Simulation summary

At the DFT-r2SCAN level, monoclinic TcRuCa$_{2}$O$_{6}$ (001) [P2$_{1}$/c] shows a WF of 4.4 eV.